Simulation summary

| compound | space group | system | method | volume that one added Fe atom takes up [Å³] | change of the cell's net moment with one Fe atom added [μB] |
|---|---|---|---|---|---|
| Al3O3N | R-3m, #166 | iron at an interstitial site | r2SCAN | 15.9 | 2 |
| c-indium oxide | - | iron at an interstitial site | r2SCAN | 20.1 | 4 |